| formula | symmetry | system | theory | remark | log10 diffusivity (m²/s, T = 100 °C) | log10 diffusivity (m²/s, T = 400 °C) | log10 diffusivity (m²/s, T = 800 °C) | effective activation energy of diffusivity, −kB d(ln D)/d(1/T), at 400 °C [eV] | base-10 logarithm of the Arrhenius prefactor for diffusion in m²/s at 400 °C |
|---|---|---|---|---|---|---|---|---|---|
| TaSi₂ | P6₂22 | Oᵢ diffusion, in the fastest direction, within the (001) plane | r2SCAN+rVV10 + harmonic transition-state theory on rescaled r2SCAN geometries and vibrations | not checked against measurements; reaching this path from the most stable site may cost more | -13.3 | -10.4 | -9.1 | 0.47 | -6.8 |
| HfB2 | P6/mmm | O migration by the interstitial mechanism, in the slowest direction, within the (001) plane | RPBE + harmonic transition-state theory on rescaled r2SCAN geometries and vibrations | not checked against measurements; most of the impurity would be trapped at vacancies, so a measured diffusivity would be lower | -19.6 | -13.8 | -11.2 | 0.96 | -6.7 |
| WC | P6̄m2 | Oᵢ diffusion, in the slowest direction, nearly isotropic | PBEsol + harmonic transition-state theory on rescaled r2SCAN geometries and vibrations | not checked against measurements; a lower path may have been missed; most of the impurity would be trapped at vacancies, so a measured diffusivity would be lower | -43.0 | -26.3 | -18.6 | 2.78 | -5.5 |
| Ni2Si | Pnma | B migration by the interstitial mechanism, in the fastest direction, along [010] | r2SCAN + harmonic transition-state theory | not checked against measurements; most of the impurity would be trapped at vacancies, so a measured diffusivity would be lower; reaching this path from the most stable site may cost more | -13.6 | -10.6 | -9.2 | 0.50 | -6.8 |